DFT results

| Formula | System | Method | Remark | ¹¹⁵In nuclear quadrupole coupling constant (C_Q) [MHz] |
|---|---|---|---|---|
| amorphous phase of In-Ga-Zn-O with 3:2:1 cation stoichiometry | In atom (bonded to 5 O at 2.03 to 2.34 Å), defect-free, melt-quenched sample 1 | LAK on r²SCAN geometries | such values missed their lab check, which had only other elements; a learned potential made the glass | 177 |